DFT results

| compound | symmetry | functional | result |
|---|---|---|---|
| C10H12ClCuNO4 | P-1 | r2SCAN+rVV10 | Bader partial charge averaged over N sites -1.31 e; Bader partial charge averaged over H sites 0.07 e; Bader partial charge averaged over Cu sites 1.19 e; Bader partial charge averaged over C sites 0.44 e; Bader partial charge averaged over O sites -1.22 e; Bader partial charge averaged over Cl sites -0.28 e |
| C26H38Cl2N2O4Ru2 | P-1 | r2SCAN+rVV10 | Bader partial charge averaged over N sites -0.89 e; Bader partial charge averaged over H sites 0.05 e; Bader partial charge averaged over Ru sites 1.11 e; Bader partial charge averaged over C sites 0.15 e; Bader partial charge averaged over O sites -1.18 e; Bader partial charge averaged over Cl sites -0.64 e |
| C15H14N2O4 | C2/c | r2SCAN+rVV10 | Bader partial charge averaged over C sites 0.42 e; Bader partial charge averaged over H sites 0.08 e; Bader partial charge averaged over O sites -1.19 e; Bader partial charge averaged over N sites -1.29 e |
| TaHf4ScGe4 | P4/m | DFT-r2SCAN | Bader partial charge averaged over Sc sites 1.36 e; Bader partial charge averaged over Hf sites 1.25 e; Bader partial charge averaged over Ta sites 0.22 e; Bader partial charge averaged over Ge sites -1.64 e |
| Ce2Te5 | Cmcm | r2SCAN+rVV10 | Bader partial charge averaged over Ce sites 1.65 e; Bader partial charge averaged over Te sites -0.66 e |
| C9H10BrNO4S | P-1 | r2SCAN+rVV10 | Bader partial charge averaged over C sites 0.24 e; Bader partial charge averaged over H sites 0.13 e; Bader partial charge averaged over O sites -1.30 e; Bader partial charge averaged over N sites -1.42 e; Bader partial charge averaged over S sites 3.21 e; Bader partial charge averaged over Br sites -0.10 e |
| C10H10ClNO3 | P21 | r2SCAN+rVV10 | Bader partial charge averaged over C sites 0.39 e; Bader partial charge averaged over H sites 0.13 e; Bader partial charge averaged over O sites -1.20 e; Bader partial charge averaged over N sites -1.32 e; Bader partial charge averaged over Cl sites -0.25 e |
| Ti2CaS4 | P-1 | DFT-r2SCAN | Bader partial charge averaged over Ca sites 1.50 e; Bader partial charge averaged over Ti sites 1.73 e; Bader partial charge averaged over S sites -1.24 e |
| Zn3Ni4Ta2 | P-3m1 | DFT-r2SCAN | Bader partial charge averaged over Ta sites 1.21 e; Bader partial charge averaged over Ni sites -0.61 e; Bader partial charge averaged over Zn sites 0.01 e |
| CuRbS4 | P212121 | DFT-r2SCAN | Bader partial charge averaged over Rb sites 0.85 e; Bader partial charge averaged over Cu sites 0.51 e; Bader partial charge averaged over S sites -0.34 e |
| C4H12CuN10O2 | P21/c | r2SCAN+rVV10 | Bader partial charge averaged over Cu sites 1.14 e; Bader partial charge averaged over C sites 0.71 e; Bader partial charge averaged over O sites -1.26 e; Bader partial charge averaged over N sites -0.60 e; Bader partial charge averaged over H sites 0.38 e |
| DyNi4Si | Cmmm | DFT-r2SCAN | Bader partial charge averaged over Dy sites 1.61 e; Bader partial charge averaged over Ni sites -0.42 e; Bader partial charge averaged over Si sites 0.08 e |
| ScCuFrF6 | Imma | DFT-r2SCAN | Bader partial charge averaged over Fr sites 0.96 e; Bader partial charge averaged over Cu sites 1.46 e; Bader partial charge averaged over Sc sites 2.24 e; Bader partial charge averaged over F sites -0.78 e |
| Ir4ScCa2Ge3 | P-4m2 | DFT-r2SCAN | Bader partial charge averaged over Ca sites 1.43 e; Bader partial charge averaged over Sc sites 1.54 e; Bader partial charge averaged over Ir sites -1.22 e; Bader partial charge averaged over Ge sites 0.16 e |
| Pd3CaBa2Sb4 | P-4m2 | r2SCAN+rVV10 | Bader partial charge averaged over Ba sites 1.29 e; Bader partial charge averaged over Ca sites 1.34 e; Bader partial charge averaged over Pd sites -0.66 e; Bader partial charge averaged over Sb sites -0.48 e |
| Ga3AgSr2 | Pmm2 | DFT-r2SCAN | Bader partial charge averaged over Sr sites 1.39 e; Bader partial charge averaged over Ag sites -0.83 e; Bader partial charge averaged over Ga sites -0.65 e |
| Mn2Ra2OSe2F2 | I4/mmm | DFT-r2SCAN | Bader partial charge averaged over Ra sites 1.62 e; Bader partial charge averaged over Mn sites 1.28 e; Bader partial charge averaged over O sites -1.42 e; Bader partial charge averaged over Se sites -1.32 e; Bader partial charge averaged over F sites -0.87 e |
| Au6BaSb2 | P4/mmm | DFT-r2SCAN | Bader partial charge averaged over Ba sites 1.38 e; Bader partial charge averaged over Au sites -0.23 e; Bader partial charge averaged over Sb sites 0.01 e |
| SrLaPt2 | P21/m | DFT-r2SCAN | Bader partial charge averaged over Sr sites 1.35 e; Bader partial charge averaged over La sites 1.53 e; Bader partial charge averaged over Pt sites -1.44 e |
| Hf6FePt2 | Amm2 | DFT-r2SCAN | Bader partial charge averaged over Hf sites 1.13 e; Bader partial charge averaged over Fe sites -2.09 e; Bader partial charge averaged over Pt sites -2.33 e |
| Na11Zn2O8 | Pmm2 | DFT-r2SCAN | Bader partial charge averaged over Na sites 0.83 e; Bader partial charge averaged over Zn sites 1.21 e; Bader partial charge averaged over O sites -1.45 e |
| Zn4ScY3 | R-3m | DFT-r2SCAN | Bader partial charge averaged over Y sites 1.49 e; Bader partial charge averaged over Sc sites 1.43 e; Bader partial charge averaged over Zn sites -1.47 e |
| Ta3TeCl7 | P-3m1 | r2SCAN+rVV10 | Bader partial charge averaged over Ta sites 1.61 e; Bader partial charge averaged over Te sites -0.40 e; Bader partial charge averaged over Cl sites -0.63 e |
| MoCa2BaO6 | R-3 | DFT-r2SCAN | Bader partial charge averaged over Ba sites 1.64 e; Bader partial charge averaged over Ca sites 1.56 e; Bader partial charge averaged over Mo sites 2.87 e; Bader partial charge averaged over O sites -1.27 e |